1. ScAu5 (C2/m): PET-MAD-S 1.6 (machine-learned potential) lowest Γ-point phonon frequency excluding acoustic modes (imaginary reported as negative) 57.29 cm^-1
2. MgLa2Ni4Sb3 (P-4m2, tetragonal), neutral vacant antimony site (Va_Sb) (4-fold site), 30-atom supercell: r²SCAN mean radial displacement of the defect's first coordination shell (positive outward) -1.047 Å, displacement d_max of the most displaced host atom 1.058 Å
3. Ca2MnO4 (Pbam, orthorhombic), (010) facet, film thickness 9.2 Å: r2SCAN+rVV10 CBM depth below vacuum 2.85 eV
4. Fe3Ge (Pm-3m), Si substituting for Ge, 25% Si: LDA average DOS within approximately ±0.4 eV of the Fermi level 0.938 states/eV per atom, spin polarization around the Fermi energy -55.11 %, total spin moment per cell 25.5 Bohr magnetons, largest local magnetic moment (spin contribution) 2.209 Bohr magnetons
5. Y4C5 (Pbam), Ge substituting for C (site 3 of 3), 1 in 20: r²SCAN average DOS within approximately ±0.4 eV of the Fermi level 0.298 states/eV per atom
6. La8AuZn2 (C2/m, monoclinic), (110) facet, film thickness 10.0 Å: PBEsol+D3(BJ) theoretical band gap 0.00 eV
7. H2MnP2O7 (C2/c), Au substituting for Mn, 1 in 4: TPSS total spin moment per cell 14 Bohr magnetons, largest local magnetic moment (spin contribution) 4.456 Bohr magnetons
8. La3PdZn (C2/m, monoclinic), (100) facet, film thickness 8.2 Å: GGA-PBEsol average DOS within approximately ±0.2 eV of the Fermi level 1.211 states/eV per atom
9. SiGe2 (C2221, orthorhombic): r²SCAN θ_D from elastic constants 427.6 K
10. Cu15In4 (P4/mmm, tetragonal), lead incorporated on the indium sublattice (Pb_In) (site 1 of 2), with 12.5% lead: r²SCAN (remark: doubtful) average DOS within approximately ±0.4 eV of the Fermi level 0.326 states/eV per atom
11. CaMg2LaAg4 (R-3m, rhombohedral), neutral antisite silver on the calcium sublattice (Ag_Ca), 32-atom cell, chemical potentials of the pure elements: vdW-DF2 (remark: doubtful: it includes the strain energy of another functional's geometry) defect formation enthalpy ΔH_f 1.24 eV
12. PbCdSe2 (R3m, rhombohedral), phosphorus incorporated on the selenium sublattice (P_Se) (3-fold site), site fraction 1/14: optB86b-vdW total spin moment per cell 0.900 Bohr magnetons, largest local magnetic moment (spin contribution) 0.215 Bohr magnetons